DFT results

| formula | symmetry | case | method | remark | energy of substitution [eV] |
|---|---|---|---|---|---|
| Nb₆RuIn | Pm-3 | Cu substitutional on Ru (Cu_Ru), 1 in 4 | vdW-DF-cx | doubtful: it includes the strain energy of another functional's geometry | 1.47 |
| zircon-type ScVO4 | I41/amd | Se substituting for O, 1 in 24 | DFT (PBEsol) | - | 4.74 |
| ordered Hf₀.₅Ti₁.₅Al | P-3m1 | Ta substitutional on Hf (Ta_Hf), 1 in 6 | hybrid DFT (HSE06) | doubtful: it includes the strain energy of another functional's geometry | 0.01 |
| W2SSe2Te | P3m1 | As substituting for Se (site 2 of 2), 1 in 8 | rev-vdW-DF2 | - | 1.23 |
| cubic perovskite BaNbO3 | Pm-3m | Sb substituting for Nb, 1 in 8 | PET-OMat-S (machine-learned potential) | - | 4.59 |
| FeBi₂ | I4/mcm | Cd substitutional on Bi (Cd_Bi), 1 in 16 | DFT (LDA) | doubtful: it includes the strain energy of another functional's geometry | -0.31 |
| Ti₅V₃C₂N₂ | Cm | B substitutional on C (B_C) (next to 3 Ti and 3 V), 1 in 4 | DFT (PBEsol) | - | 1.05 |
| CsGaS₃ | P2₁/c | In substitutional on Ga (In_Ga), 1 in 8 | r²SCAN+rVV10 | - | 0.58 |